DFT results

At the r2SCAN+rVV10 level, interstitial Ru in rhombohedral Sb2Te3 (space group R-3m) shows a distance from the Ru atom to its nearest neighbour, Te (charge +1) of 2.76 Å and a distance from the Ru atom to its nearest neighbour, Sb (charge -2) of 2.56 Å.